[r2SCAN] Ca-Zn-Al compound Ca2ZnAl6 (C2/m, No. 12): average QTAIM atomic volume of Ca = 14.5 Å3, average QTAIM atomic volume of Zn = 23.9 Å3, average QTAIM atomic volume of Al = 21.1 Å3
[r2SCAN+rVV10] Tl4OTe (P21/m, No. 11): average QTAIM atomic volume of Tl = 31.4 Å3, average QTAIM atomic volume of O = 14.9 Å3, average QTAIM atomic volume of Te = 40.6 Å3